When a (010) slab of tungsten iridium oxide (WIrO4) [#65] (13.4 Å film) is calculated with PET-OMat-S (machine-learned potential), the surface energy γ is 1.20 J/m^2.

We ran optB88-vdW on a (110) slab of Ti-Ru-Rh compound Ti5Ru4Rh [#123] (8.6 Å film) (remark: doubtful: it includes the strain energy of another functional's geometry) and found that its surface energy γ is 2.58 J/m^2.

When a (11-20) slab of Ba-Zn-Al compound BaZn2Al [#166] (4.4 Å film) is calculated with hybrid DFT (HSE06) (remark: doubtful: it includes the strain energy of another functional's geometry), the surface energy γ is 0.65 J/m^2.

When the (10-10) surface of Cu4Zn3Al2 [P-3m1] (10.8 Å film) is calculated with DFT (r2SCAN), the surface energy γ is 1.36 J/m^2.

We ran hybrid DFT (HSE06) on a (010) slab of magnesium orthogermanate [#55] (13.5 Å film) and found that its surface energy γ is 1.34 J/m^2.

We ran DFT (r2SCAN) on the (110) surface of Pd4Ni5 [I4/mmm] (11.0 Å film) and found that its surface energy γ is 1.70 J/m^2.

When a (0001) slab of elemental iron [#166] (3.9 Å film) is calculated with BEEF-vdW, the surface energy γ is 2.76 J/m^2. Measurements on Fe (phase not stated) find a mean surface energy of 2.1 J/m² (generally measured just below melting point).

When the (001) surface of Sc2Ta3C4 [C2/m] (6.9 Å film) is calculated with optB88-vdW (remark: doubtful: it includes the strain energy of another functional's geometry), the surface energy γ is 1.90 J/m^2.

We ran DFT (r2SCAN) on the (010) surface of LiSrAs [Pnma] (9.0 Å film) and found that its surface energy γ is 0.73 J/m^2.

When the (110) surface of V2In [I4/mmm] (6.7 Å film) is calculated with PET-OMAD-S (machine-learned potential), the surface energy γ is 1.79 J/m^2.

When a (100) slab of Ag-Al compound AgAl [#12] (8.2 Å film) is calculated with r2SCAN+D3(BJ)+SOC (remark: doubtful: it includes the strain energy of another functional's geometry), the surface energy γ is 1.43 J/m^2.

When a (100) slab of orthorhombic yttrium nickelate perovskite (5.5 Å film) is calculated with r2SCAN+rVV10, the surface energy γ is 1.68 J/m^2.

When the (010) surface of Pd2PtGe2 [Cmc21] (20.4 Å film) is calculated with r2SCAN+SOC, the surface energy γ is 1.00 J/m^2.

When a (100) slab of Ta-W-Mo compound Ta4W3Mo4 [#12] (14.3 Å film) is calculated with DFT (r2SCAN), the surface energy γ is 3.38 J/m^2.

We ran DFT-PBEsol on a (101) slab of beryllium silver iodide (BeAg2I4) [#121] (5.6 Å film) and found that its surface energy γ is 0.11 J/m^2.

We ran r2SCAN+SOC on a (100) slab of cesium sodium tantalum sulfide (CsNa2TaS4) [#121] (14.4 Å film) (remark: doubtful: it includes the strain energy of another functional's geometry) and found that its surface energy γ is 0.25 J/m^2.